First-principles data

ordered Cd0.5Hg0.5Te (P2_1/c), free-standing 2D crystal, 2 layers; HSE06+D3(BJ); EA: 4.23 eV
MoV2Nb (P4/mmm), (110) slab, 4.3 Å film; r2SCAN+SOC; surface energy per unit area: 2.59 J m⁻²
Sn2GeZnO4 (Pm); r2SCAN+rVV10; heat of formation: -1.29 eV/atom
Cu6ScO8 (Fm-3m), neutral vacant scandium site, 60-atom cell, from the pure elements; PET-OMAD-S (machine-learned potential); defect formation energy: 10.92 eV